Computed values

- O6Sb2W (No. 12): DFT-PBEsol formation energy per atom -1.70 eV per atom
- MgPRu2 (No. 63): DFT (r2SCAN) D(E) averaged from about 0.2 eV below to about 0.2 eV above E_F 0.479 states/eV per atom
- As2La2O2TiZn (No. 115): SevenNet-l3i5 (machine-learned potential) atomic volume 19.5 Å³/atom
- CoAu2In (Pmmm): DFT (r2SCAN) (remark: doubtful: it relaxed to a cell whose proportions differ from the given one's by over 8%) atomic volume 17.0 Å³/atom